LDA predicts that Ruddlesden-Popper Ba4Ti3O10 (stress-free, space group Fmm2, the ideal Ruddlesden-Popper cell's axes a ≤ b, single domain at 0 K and fixed strain) (remark: the same calculation in r2SCAN+rVV10 missed its lab check; seems to include a switch that may be irreversible; the cell is polar, so this may be a frozen ferroelectric's response) has an ε_r along b between E = −1 and +1 MV/cm of 203, a polarization change ΔP along b under a field of 1 MV/cm applied in the stiffer sense of 6.55 μC cm⁻², an energy-storage density W at E = 1 MV/cm (E ∥ b, stiffer polarity) of 2.79 J/cm³, a field-induced polarization at 1 MV/cm along b in the softer sense of 29.16 μC cm⁻² and a W_st (1 MV/cm, E ∥ b, softer sense) of 3.17 J/cm³.

LDA predicts that MgO in the rock-salt structure with Zn occupying 8 of the 16 Mg sites in the cell (single SQS cell clamped at its stress-free shape and volume, P1 space group, pseudocubic setting with a ≤ b ≤ c, one domain, T = 0 K) (remark: not checked against measurements; r2SCAN+rVV10 misses the rise in permittivity seen in real (Be,Mg)O films) has an ε_r along b between E = −1 and +1 MV/cm of 15.1, a change in polarization along b on applying 1 MV/cm of 1.25 μC cm⁻² and a charged energy density for a b-axis field of 1 MV/cm of 0.63 J/cm³.

r2SCAN+rVV10 with PBEsol's Born charges and ε∞ gives perovskite BaZrO₃:Zn,La (1 Zn_Zr + 2 La_Ba per 8 f.u.) (lowest-energy configuration found, zero stress, space group P1, pseudocubic axes a ≤ b ≤ c, single-domain response at 0 K and constant strain) (remark: not checked against measurements; the cell is polar, so this may be a frozen ferroelectric's response) an ε_r along b between E = −1 and +1 MV/cm of 47.7, a polarization change ΔP along b under a field of 1 MV/cm applied in the stiffer sense of 3.89 μC cm⁻², an energy-storage density W at E = 1 MV/cm (E ∥ b, stiffer polarity) of 1.92 J/cm³, a field-induced polarization at 1 MV/cm along b in the softer sense of 4.38 μC cm⁻² and a W_st (1 MV/cm, E ∥ b, softer sense) of 2.23 J/cm³.

PBEsol predicts that anatase TiO2 with 3 Sb for Ti and 1 Li for Ti in 16 formula units (lowest arrangement found, stress-free, space group C2, the ideal anatase cell's axes a ≤ b, single domain at 0 K and fixed strain) (remark: the same calculation in r2SCAN+rVV10 missed its lab check) has an ε_r along b between E = −1 and +1 MV/cm of 40.2, a polarization change ΔP along b under a field of 1 MV/cm applied in the stiffer sense of 3.45 μC cm⁻², an energy-storage density W at E = 1 MV/cm (E ∥ b, stiffer polarity) of 1.70 J/cm³, a field-induced polarization at 1 MV/cm along b in the softer sense of 3.49 μC cm⁻² and a W_st (1 MV/cm, E ∥ b, softer sense) of 1.72 J/cm³.

PBEsol predicts that tantalum- and lithium-doped TiO₂ anatase (3 Ta and 1 Li in place of titanium in 16 formula units) (best (lowest-energy) configuration found, stress-free, Pmm2, ideal anatase a- and b-axes with a ≤ b, single domain at 0 K, constant-strain (clamped)) (remark: the same calculation in r2SCAN+rVV10 missed its lab check; the cell is polar, so this may be a frozen ferroelectric's response) has an ε_r along b between E = −1 and +1 MV/cm of 85.9, a change in polarization along b on applying 1 MV/cm of 7.51 μC cm⁻² and a charged energy density for a b-axis field of 1 MV/cm of 3.27 J/cm³.

PBEsol predicts that the 16-formula-unit anatase TiO₂ cell containing 1 W_Ti and 2 N_O (lowest-energy arrangement found, stress-free, space group Pm, axes of the ideal anatase cell with a ≤ b, single domain at 0 K, clamped strain) (remark: the same calculation in r2SCAN+rVV10 missed its lab check) has an ε_r along b between E = −1 and +1 MV/cm of 67.8, a polarization change ΔP along b under a field of 1 MV/cm applied in the stiffer sense of 5.86 μC cm⁻², an energy-storage density W at E = 1 MV/cm (E ∥ b, stiffer polarity) of 2.90 J/cm³, a field-induced polarization at 1 MV/cm along b in the softer sense of 5.96 μC cm⁻² and a W_st (1 MV/cm, E ∥ b, softer sense) of 2.96 J/cm³.

r2SCAN+rVV10 with PBEsol's Born charges and ε∞ gives CaO in the rock-salt structure with Ba occupying 1 of the 16 Ca sites in the cell (stress-free, space group Im-3m, pseudocubic axes a ≤ b ≤ c, single domain at 0 K and fixed strain) (remark: not checked against measurements) a c-axis relative permittivity between −1 and +1 MV/cm of 17.2, a P_ind along c (E = 1 MV/cm) of 1.44 μC cm⁻² and a volumetric capacitive energy density at 1 MV cm⁻¹ along c of 0.72 J/cm³.

PBEsol gives a rutile-based superlattice of TiO₂ and HfO₂ layered parallel to the (101) plane (3 and 1 cation planes in turn, stress-free, space group Pc, the ideal rutile cell's axes, single domain at 0 K and fixed strain) (remark: the same calculation in r2SCAN+rVV10 missed its lab check; the rutile cell can't hold a distortion that may lower it; functionals disagree on whether it's polar; the cell is polar, so this may be a frozen ferroelectric's response; undoped rutile TiO2 comes out much too soft) a dielectric constant κ normal to the layers, averaged over the field range ±1 MV/cm of 121, a field-induced polarization under 1 MV/cm applied normal to the layers, in the stiffer field sense of 9.75 μC cm⁻², a stored energy density at 1 MV/cm applied perpendicular to the layers, stiffer field sense of 4.80 J/cm³, a field-induced polarization under 1 MV/cm applied normal to the layers, in the softer field sense of 11.45 μC cm⁻² and a U at 1 MV/cm along the stacking direction, softer polarity of 5.69 J/cm³.